Simulation summary

1. Ag<sub>2</sub>CdSiS<sub>3</sub>Te (Cm, no. 8), +2.4% equibiaxial strain in (001): r²SCAN theoretical energy band gap 0.85 eV
2. CoAuCu4Sn6 (P-3m1): HSE theoretical energy band gap 0.00 eV